DFT results

| compound | space group | system | functional | remark | result |
|---|---|---|---|---|---|
| NaBa₄CuO₄(CO₃)₂ | I4̄2m | holes in the valence band | r2SCAN + spin-orbit coupling | - | Seebeck coefficient at 900 K and a carrier concentration of 1e+18 cm⁻³ 728 μV K⁻¹; Seebeck coefficient at 900 K and a carrier concentration of 1e+19 cm⁻³ 533 μV K⁻¹; Seebeck coefficient at 900 K and a carrier concentration of 1e+20 cm⁻³ 335 μV K⁻¹; Seebeck coefficient at 900 K and a carrier concentration of 1e+21 cm⁻³ 145 μV K⁻¹ |
| cubic SrSnO₃ | - | electron carriers | HSE06 + spin-orbit coupling | - | Seebeck coefficient at 900 K and a carrier concentration of 1e+18 cm⁻³ -448 μV K⁻¹; Seebeck coefficient at 900 K and a carrier concentration of 1e+19 cm⁻³ -255 μV K⁻¹; Seebeck coefficient at 900 K and a carrier concentration of 1e+20 cm⁻³ -95 μV K⁻¹ |
| cubic CdF₂ | - | electron carriers | HSE06 + spin-orbit coupling | - | Seebeck coefficient at 900 K and a carrier concentration of 1e+18 cm⁻³ -524 μV K⁻¹; Seebeck coefficient at 900 K and a carrier concentration of 1e+19 cm⁻³ -328 μV K⁻¹; Seebeck coefficient at 900 K and a carrier concentration of 1e+20 cm⁻³ -147 μV K⁻¹ |
| NdBi₂O₄I | P4/mmm | electron carriers | r2SCAN + spin-orbit coupling | - | Seebeck coefficient at 900 K and a carrier concentration of 1e+18 cm⁻³ -480 μV K⁻¹; Seebeck coefficient at 900 K and a carrier concentration of 1e+19 cm⁻³ -286 μV K⁻¹; Seebeck coefficient at 900 K and a carrier concentration of 1e+20 cm⁻³ -115 μV K⁻¹ |
| AgZn₂GaSe₄ | Pm | holes in the valence band | HSE06 + spin-orbit coupling | - | Seebeck coefficient at 900 K and a carrier concentration of 1e+18 cm⁻³ -73 μV K⁻¹; Seebeck coefficient at 900 K and a carrier concentration of 1e+19 cm⁻³ 386 μV K⁻¹; Seebeck coefficient at 900 K and a carrier concentration of 1e+20 cm⁻³ 242 μV K⁻¹; Seebeck coefficient at 900 K and a carrier concentration of 1e+21 cm⁻³ 93 μV K⁻¹ |
| RbLiZn₂O₃ | P4₂/mnm | holes in the valence band | r2SCAN + spin-orbit coupling | - | Seebeck coefficient at 900 K and a carrier concentration of 1e+18 cm⁻³ 834 μV K⁻¹; Seebeck coefficient at 900 K and a carrier concentration of 1e+19 cm⁻³ 636 μV K⁻¹; Seebeck coefficient at 900 K and a carrier concentration of 1e+20 cm⁻³ 438 μV K⁻¹; Seebeck coefficient at 900 K and a carrier concentration of 1e+21 cm⁻³ 243 μV K⁻¹ |
| Li₄Be₃(PO₄)₃Cl sodalite | - | electron carriers | r2SCAN + spin-orbit coupling | - | Seebeck coefficient at 900 K and a carrier concentration of 1e+18 cm⁻³ -563 μV K⁻¹; Seebeck coefficient at 900 K and a carrier concentration of 1e+19 cm⁻³ -366 μV K⁻¹; Seebeck coefficient at 900 K and a carrier concentration of 1e+20 cm⁻³ -180 μV K⁻¹ |
| Y₂Ti₄O₁₁ | C2/c | electron carriers | HSE06 + spin-orbit coupling | The electrons are so heavy that they may hop rather than move in bands, which the calculation assumes | Seebeck coefficient at 900 K and a carrier concentration of 1e+18 cm⁻³ -827 μV K⁻¹; Seebeck coefficient at 900 K and a carrier concentration of 1e+19 cm⁻³ -629 μV K⁻¹; Seebeck coefficient at 900 K and a carrier concentration of 1e+20 cm⁻³ -431 μV K⁻¹; Seebeck coefficient at 900 K and a carrier concentration of 1e+21 cm⁻³ -232 μV K⁻¹ |
| SrHCl | P4/nmm | holes | HSE06 + spin-orbit coupling | The holes are so heavy that they may hop rather than move in bands, which the calculation assumes | Seebeck coefficient at 900 K and a carrier concentration of 1e+18 cm⁻³ 840 μV K⁻¹; Seebeck coefficient at 900 K and a carrier concentration of 1e+19 cm⁻³ 641 μV K⁻¹; Seebeck coefficient at 900 K and a carrier concentration of 1e+20 cm⁻³ 442 μV K⁻¹; Seebeck coefficient at 900 K and a carrier concentration of 1e+21 cm⁻³ 241 μV K⁻¹ |
| ScSb3S6 | P21/m | holes | HSE06 + spin-orbit coupling | - | Seebeck coefficient at 900 K and a carrier concentration of 1e+18 cm⁻³ 638 μV K⁻¹; Seebeck coefficient at 900 K and a carrier concentration of 1e+19 cm⁻³ 442 μV K⁻¹; Seebeck coefficient at 900 K and a carrier concentration of 1e+20 cm⁻³ 245 μV K⁻¹; Seebeck coefficient at 900 K and a carrier concentration of 1e+21 cm⁻³ 66 μV K⁻¹ |
| HfSe₃ | P2₁/m | electron carriers | HSE06 + spin-orbit coupling | - | Seebeck coefficient at 900 K and a carrier concentration of 1e+18 cm⁻³ -433 μV K⁻¹; Seebeck coefficient at 900 K and a carrier concentration of 1e+19 cm⁻³ -478 μV K⁻¹; Seebeck coefficient at 900 K and a carrier concentration of 1e+20 cm⁻³ -290 μV K⁻¹; Seebeck coefficient at 900 K and a carrier concentration of 1e+21 cm⁻³ -122 μV K⁻¹ |
| wurtzite BeO | - | holes in the valence band | r2SCAN + spin-orbit coupling | - | Seebeck coefficient at 900 K and a carrier concentration of 1e+18 cm⁻³ 821 μV K⁻¹; Seebeck coefficient at 900 K and a carrier concentration of 1e+19 cm⁻³ 622 μV K⁻¹; Seebeck coefficient at 900 K and a carrier concentration of 1e+20 cm⁻³ 425 μV K⁻¹; Seebeck coefficient at 900 K and a carrier concentration of 1e+21 cm⁻³ 235 μV K⁻¹ |
| ZnBeTe₂ | P4̄m2 | holes in the valence band | r2SCAN + spin-orbit coupling | - | Seebeck coefficient at 900 K and a carrier concentration of 1e+18 cm⁻³ 600 μV K⁻¹; Seebeck coefficient at 900 K and a carrier concentration of 1e+19 cm⁻³ 404 μV K⁻¹; Seebeck coefficient at 900 K and a carrier concentration of 1e+20 cm⁻³ 222 μV K⁻¹; Seebeck coefficient at 900 K and a carrier concentration of 1e+21 cm⁻³ 87 μV K⁻¹ |
| AlTi₄N₃ | P6₃/mmc | electron carriers | HSE06 + spin-orbit coupling | - | Seebeck coefficient at 900 K and a carrier concentration of 1e+18 cm⁻³ -33 μV K⁻¹; Seebeck coefficient at 900 K and a carrier concentration of 1e+19 cm⁻³ -33 μV K⁻¹; Seebeck coefficient at 900 K and a carrier concentration of 1e+20 cm⁻³ -35 μV K⁻¹; Seebeck coefficient at 900 K and a carrier concentration of 1e+21 cm⁻³ -53 μV K⁻¹ |
| Ba₂PdTiO₆ | Fm3̄m | electron carriers | r2SCAN + spin-orbit coupling | The undoped crystal's own electrons and holes change the coefficient by 10 μV/K or more up to 10¹⁸ per cm³ at 600 K and up to 10¹⁹ at 900 K, and the second set's often at heavier doping and lower temperature too. Those values hang on the gap, and on giving electrons and holes the same relaxation time. r2SCAN usually makes a gap too narrow. HSE06 gives these bands a gap of 2.05 eV | Seebeck coefficient at 900 K and a carrier concentration of 1e+18 cm⁻³ -439 μV K⁻¹; Seebeck coefficient at 900 K and a carrier concentration of 1e+19 cm⁻³ -460 μV K⁻¹; Seebeck coefficient at 900 K and a carrier concentration of 1e+20 cm⁻³ -315 μV K⁻¹; Seebeck coefficient at 900 K and a carrier concentration of 1e+21 cm⁻³ -125 μV K⁻¹ |
| Al₂O₃ | C2/m | holes in the valence band | HSE06 + spin-orbit coupling | - | Seebeck coefficient at 900 K and a carrier concentration of 1e+18 cm⁻³ 790 μV K⁻¹; Seebeck coefficient at 900 K and a carrier concentration of 1e+19 cm⁻³ 592 μV K⁻¹; Seebeck coefficient at 900 K and a carrier concentration of 1e+20 cm⁻³ 392 μV K⁻¹; Seebeck coefficient at 900 K and a carrier concentration of 1e+21 cm⁻³ 188 μV K⁻¹ |